First-principles data

Te-doped AlSb (F-43m, 5.4×10²⁰ cm⁻³, 3.12% of Sb sites substituted), ordered doping with neutral centers, lattice parameters constrained to undoped r2SCAN+rVV10 values, excluding spin-orbit coupling; HSE06 on r2SCAN geometries (remark: not checked against measurements); free electrons per dopant: 1; calculated undoped band-gap energy E_g0: 1.739 eV
wz-CdSe (P6_3mc) with In substituting on 6.25% of the Cd sites, 1.1×10²¹ cm⁻³, ordered doping with neutral centers, lattice parameters constrained to undoped r2SCAN+rVV10 values, excluding spin-orbit coupling; TASK on r2SCAN geometries (remark: not checked against measurements); free electrons per dopant: 1
cubic BN (F-43m) with S on 1.56% of the N sites (1.3×10²¹ cm⁻³), periodic array of neutral dopants, at the undoped r2SCAN lattice, no spin-orbit coupling; DFT-r2SCAN (remark: not checked against measurements); free electrons per dopant: 1
cubic BN (F-43m) doped with Sn on 6.25% of the B sites (5.3×10²¹ cm⁻³), neutral dopants on a regular lattice, r2SCAN cell of the dopant-free crystal, SOC off; LAK on r2SCAN geometries (remark: not checked against measurements); free electrons per dopant: 1